Computed values

compound  symmetry  case  method  remark  top optical phonon [cm-1]
trigonal PbTaCSn  No. 156  -  PET-OMat-S (machine-learned potential)  without LO-TO splitting  636
orthorhombic In2GaAs3  No. 44  (001) in-plane biaxial strain of +1%  DFT (PBE)  without LO-TO splitting  234